{"compound": "trigonal MoSiGe", "space_group": "P3₂12, #153", "system": "biaxially strained by +1.5% in the (0001) plane", "method": "PBEsol", "atomic volume [A^3/atom]": 14.3}
{"compound": "Ba4P2O", "space_group": "Cmce", "method": "r²SCAN+D3(BJ)-ATM", "atomic volume [A^3/atom]": 31.5}
{"compound": "tetragonal Al₅P₂AsN₂", "space_group": "I-4m2, #119", "method": "PBEsol", "atomic volume [A^3/atom]": 16.0}
{"compound": "monoclinic CdMg₄S₂Te₃", "space_group": "Cm, #8", "method": "PET-OMAD-S+D3(BJ) (machine-learned potential)", "atomic volume [A^3/atom]": 27.7}